Simulation summary

Compound; Space group; Case; Functional; Remark; Result
free-standing (001) slab of polar orthorhombic (Pca21) Hf₀.₅Zr₀.₅O₂ with 6 cation layers; -; polar axis c, Hf and Zr in alternate planes, with 1 × (O²⁻ added on the positive face and O²⁻ taken off on the negative face) per 26 Å² cell, faces named by its polarization as cut; HSE06 on r2SCAN+rVV10 geometries; "not checked against measurements; the film left that phase as it relaxed, and what it became depends on the search; rough, as the bare film leaves this phase"; energy change from the bare film (per pair of charges put on the faces, negative if favorable) -0.350 eV
5-layer stack of WSe2 in AbA BcB CaC BcB CaC stacking; -; sites lettered from the bottom, anions in capitals; rev-vdW-DF2 with spin-orbit coupling; not checked against measurements; calculated band gap 0.90 eV
α-quartz SiO2; P3221; B on Si's site next to Hf on Si's site, charge -1, atom: Hf with 4 O at 1.89 to 1.95 Å, part of the defect; r2SCAN meta-GGA; -; Bader charge of Hf (ground state) 2.57 e
amorphous InGaZnO4 of low density (5.53 g/cm³); -; "Zn atom (bonded to 5 O; to 4 O without the defect; 2.74 Å from the defect) at interstitial H (charge -1; as a hydroxyl; nearest metals Zn at 2.5 Å, Zn at 2.5 Å, Zn at 2.7 Å, Zn at 3.2 Å and Zn at 3.6 Å)"; LAK on r2SCAN geometries; "such values missed their lab check; a learned potential made the glass; it may ionize in a larger cell; metals trap two of the electrons, and in HSE06 such forms are almost never as stable as charge +1; includes a lasting rearrangement of the glass"; quadrupole coupling C_Q of ⁶⁷Zn -15.3 MHz
adsorbed iridium cluster of 3 atoms on graphene; -; lowest flat-lying form; r2SCAN+rVV10; -; "shortest Ir-Ir distance within the cluster 2.26 Å; shortest distance to a surface C atom 2.16 Å; net Bader charge on the cluster 0.19 e; net Hirshfeld spin moment on the cluster 1.0 μB; adhesion energy against the free cluster frozen in this shape (positive if bound) 1.94 eV"
indium gallium oxide (amorphous, 1 In per 2 Ga); -; In atom (bonded to 6 O at 2.05 to 2.24 Å), defect-free, quenched sample 2; r2SCAN with semicore states; "such values missed their lab check, which had only other elements; a learned potential made the glass; the sign means little, as η is near 1"; quadrupole coupling C_Q of ¹¹⁵In 196 MHz
substitutional Pt at a top-layer Al site of the Al-terminated Al₃Ti(110) surface; -; -; rev-vdW-DF2; -; "height of Pt above the clean surface's top atoms -0.16 Å; displacement of Pt from the lattice site 0.16 Å; distance from Pt to the nearest Al 2.51 Å; distance from Pt to the nearest Ti 2.78 Å; Bader charge of Pt -2.29 e; largest displacement of a host atom 0.10 Å"
substitution of NH₃ for H₂O in aqueous [Co(NH₃)₅(H₂O)]²⁺ to form [Co(NH₃)₆]²⁺; -; -; r2SCAN-D4/SMD//B3LYP-D4 with no outer waters; "the same calculation in ωB97M-V/SMD missed its lab check; the method's mean absolute error on like measurements is 8.8 log units"; log10 of the binding constant at 25 °C 1.7
indium zinc oxide (amorphous, 1 In per 3 Zn); -; O atom (neighbours Zn at 1.92 Å (which has 4 O), In at 2.09 Å (6 O), In at 2.15 Å (5 O)), defect-free, quenched sample 1, 1 eV broadening, energy scale calibrated to ZnO's measured peak; LAK with a full core hole on r2SCAN geometries; "not checked against measurements; a learned potential made the glass"; "peak cross-section of the O K-edge absorption (1st of 3 peaks) 0.84 Mb; peak cross-section of the O K-edge absorption (2nd of 3 peaks) 0.72 Mb; peak cross-section of the O K-edge absorption (3rd of 3 peaks) 0.85 Mb"
β-Si₃N₄(0001) with 6.0 OH/nm² and 6.0 NH/nm²; -; reaction O-H* + HfCpCl3 → O-HfCl3* + CpH (HfCpCl3 = trichloro(cyclopentadienyl)hafnium), 1.50 nm² cell, gas at 10 Pa; transition-state theory on rev-vdW-DF2//r2SCAN+rVV10; "this method missed its lab check on sticking probabilities; includes a surface proton's move; the slab has a lower form; with estimated vibrations"; "log10 of the net rate per site in s⁻¹, ignoring competing reactions (150 °C) -9.1; log10 of the net rate per site in s⁻¹, ignoring competing reactions (250 °C) -7.8; log10 of the net rate per site in s⁻¹, ignoring competing reactions (350 °C) -6.8; log10 of the net rate per site in s⁻¹, ignoring competing reactions (450 °C) -6.1"
monolayer MoS2, after adsorbing 11.5 Cl per nm²; -; reaction HCl(g) → Cl(surface) + 1/2 H2(g), 1.40 nm² cell; HSE06//r2SCAN+rVV10; "not checked against measurements; a rebuilt layer, which a real surface needn't reach"; mean reaction energy (from zero up to this coverage) 1.28 eV
H/Si(100)-(2×1) at one H per dimer atom; -; inhibitor layer of butanal (bound by butanal + H* → C4H9O*), 1.18 nm² cell; rev-vdW-DF2//r2SCAN+rVV10; "r2SCAN+rVV10 missed its lab check on layers' densities and losses; this layer may not form"; "reaction energy per added molecule (from 5.1 to 5.9 per nm²) -1.53 eV; reaction energy per added molecule (from 5.9 to 6.8 per nm²) -1.19 eV"
trisilylamine adsorbed on bare InP(110); -; coverage 0.68 per nm², intact; HSE06-D3//r2SCAN+rVV10; the same calculation in r2SCAN+rVV10 missed its lab check; adsorption energy (negative if bound) -1.04 eV
clean W(110) surface; -; "reaction C6H9* + H2O → hexyne + OH* at a full inhibitor layer of 3-hexyne (bound by hexyne → C6H9* + ½ H2; 3.4 per nm²), 1.48 nm² cell"; r2SCAN+rVV10; -; "H-C distance at the transition state (a bond that the reaction forms) 1.50 Å; O-H distance at the transition state (a bond that the reaction breaks) 1.19 Å; C-W distance at the transition state (a bond that the reaction breaks, shortest of 7) 2.10 Å; C-W distance at the transition state (a bond that the reaction breaks, longest of 7) 2.42 Å; lower bound on the transition state's imaginary frequency 1161 cm-1; zero-point correction to the transition-state energy (relative to the separated reactants) 0.00 eV"
the reaction Mo(N(CH3)2)2* → Mo(N(CH3)2)* + N(CH3)2* on Mo(111); -; -; harmonic transition-state theory on RPBE//rev-vdW-DF2; -; "log10 of the forward rate constant in s⁻¹ (200 °C) 9.4; log10 of the forward rate constant in s⁻¹ (300 °C) 10.2; log10 of the forward rate constant in s⁻¹ (400 °C) 10.7; log10 of the backward rate constant in s⁻¹ (300 °C, per site at unit coverages) 11.2"
diffusion of the Si vacancy along the coincidence interface of B20 CoSi(001) with TiN(001); -; matched at 4:9 surface cells, rotated by 0°, TiN strained by -2.4% and -2.4%; r2SCAN meta-GGA; "this method missed its lab check; an idealized interface; the host has moments that may be an artifact; not relaxed in its magnetic state; the interface was relaxed in a higher electronic state"; "migration barrier (along [100]) 1.58 eV; migration barrier (along [010]) 1.58 eV; migration barrier in the easiest direction minus the bulk's 0.50 eV; migration barrier in the easiest direction minus the bulk's, plus the segregation energy -0.66 eV"
Xe + Bi system (two neutral atoms in free space); -; lowest electronic state found, relative to the separate atoms; scalar-relativistic PBE0; "not checked against measurements; lacks spin-orbit coupling, which matters here"; "interaction energy (3.25 Å apart) 0.381 eV; interaction energy (3.5 Å apart) 0.171 eV; interaction energy (3.75 Å apart) 0.072 eV; interaction energy (4 Å apart) 0.026 eV"
dissociation of adsorbed Ti(CH₃NCH₂) into adsorbed Ti and adsorbed CH₃NCH₂ on the mixed Si/Ti-terminated Ti₅Si₃(0001) surface; -; -; harmonic transition-state theory on rev-vdW-DF2; "this method missed its lab check on barriers; the program warned about an electronic state"; log10 of the backward rate constant in s⁻¹ (300 °C, per site at unit coverages) 9.8
gas-phase ion-pair formation e⁻ + InMe(OH2) → In(OH2)⁺ + CH3⁻ + e⁻; -; -; CCSD(T)//ωB97X-D3(BJ); not checked against measurements; thermochemical threshold energy at 0 K 7.28 eV
polar orthorhombic (Pca21) Hf0.5Zr0.5O2 with Sb on 12.5% of the cation sites and compensating vacancies on 3.12% of the O sites; -; stress-free, one quasi-random Hf14Zr14Sb4O62 cell; r2SCAN+rVV10; -; "effective coordination number of Sb 4.7; mean bond length of Sb 2.142 Å; effective coordination number of Hf 6.5; mean bond length of Hf 2.123 Å; effective coordination number of Zr 6.4; mean bond length of Zr 2.134 Å"
gaseous Hf(NEt2)3; -; name: tris(diethylamido)hafnium; binary-encounter-Bethe (BEB) theory on Hartree-Fock orbitals with an ωB97M-V threshold; "not checked against measurements; Hartree-Fock's electronic state may differ from DFT's"; "total electron-impact ionization cross section at 8 eV 1.18 Å²; total electron-impact ionization cross section at 10 eV 2.14 Å²; total electron-impact ionization cross section at 12 eV 3.49 Å²; total electron-impact ionization cross section at 15 eV 6.93 Å²; total electron-impact ionization cross section at 20 eV 15.9 Å²; total electron-impact ionization cross section at 30 eV 29.4 Å²"
bare RuAl (110) substrate; -; "C atom (in C3H9OSi; bonded to 3 H and Si; one of 3 alike) of reacted SiMe3(OMe) (split into C3H9OSi (on Al and Ru) and CH3 (on Al and Ru)), coverage 1.00 per nm²"; RPBE ΔSCF on r2SCAN+rVV10 geometries; "its lab check passed, but had no case like this; other products may be lower; the hole is probably overscreened in this small cell"; core-level C 1s binding energy (from the Fermi level, calibrated to one measured line) 284.32 eV
cubic YMgCu₄; F4̄3m, No. 216; -; r2SCAN meta-GGA; not checked against measurements; "electron-phonon coupling constant λ 0.254; transport electron-phonon coupling constant λ_tr 0.255; logarithmic average phonon energy ω_log 15.7 meV"
electron-impact cracking of PH₂(NCO) gas to PH₂⁺ + NCO + 2e⁻; -; -; CCSD(T)//ωB97X-D3(BJ); not checked against measurements; thermochemical threshold energy at 0 K 13.33 eV
clean Rh(111) surface; -; "C atom (bonded to H, 2 C and Zr; one of 5 alike) of intact adsorbed ZrCp(NMe2)3, coverage 1.01 per nm²"; r2SCAN on r2SCAN+rVV10 geometries; -; "Bader charge of C (ground state) -0.18 e; range of the initial-state C 1s shifts over the like atoms (highest less lowest) 0.10 eV"
interstitial-type H defect near the boundary of non-crystalline Al₂O₃ on non-crystalline InGa₃Zn₂O₈; -; 1.5 Å into the amorphous InGa3Zn2O8 from interface 2, bonded to 1 O at charge +1, bonded to 1 Al + 1 Zn at charge -1; HSE06 hybrid DFT; one site in one model; "net spin moment (charge state +1) 0.00 μB; length of the H atom's shortest bond, to O (charge state +1) 0.965 Å; intrinsic atomic orbital (IAO) charge of the H atom (charge state +1) 0.38 e"
AlCl₃ + NH₃ dissociation channel of the isolated AlCl₃(NH₃) molecule; -; -; r2SCAN-D4//ωB97X-D3(BJ); not checked against measurements; bond dissociation energy at 0 K 1.59 eV
cubic RhAl; Pm3̄m, No. 221; free-standing 1.12 nm thick (111) film, 13 atomic layers, both faces Al-terminated; RPBE on rescaled r2SCAN geometries; not checked against measurements; "excess energy over the bulk crystal (0 K, surplus atoms referred to Al metal) 0.207 eV/atom; excess energy per nominal surface area (0 K, surplus atoms referred to Al metal) 1.36 J/m²"
Se solute atom at the [001] symmetric tilt Σ5 (310) grain boundary in face-centred cubic Cu; -; one solute atom per 0.81 nm²; RPBE; only its sign in r2SCAN was checked against measurements; Rice-Wang change in the work of separation per solute atom (negative if embrittling) (solute at its most stable site on either fracture surface) -1.63 eV
cubic ReO₃; -; -; r2SCAN + Boltzmann transport with electron-phonon scattering; this method missed its lab check; "phonon-limited resistivity at 295 K 5.64 μΩ cm; electron mean free path at 295 K, as ρλ over the phonon-limited resistivity 22.9 nm"
polar orthorhombic (Pca21) HfO2 with Ta on 3.12% of the cation sites and N on 1.56% of the anion sites; -; stress-free, one quasi-random Hf31TaO63N cell, single domain, axis 1 the long one and 3 along the polarization as counted from fluorite; r2SCAN meta-GGA; not checked against measurements; "piezoelectric constant e33 -1.25 C/m²; piezoelectric constant e31 -1.98 C/m²; piezoelectric constant e32 -1.52 C/m²; piezoelectric constant e15 -0.33 C/m²; piezoelectric constant e24 0.66 C/m²"
CCHC(C)CHCHCC adsorbed on the Ru(0001) surface; -; -; rev-vdW-DF2; -; "shortest bond from adsorbate C to surface Ru 1.97 Å; longest C-C bond length within the adsorbate 1.48 Å"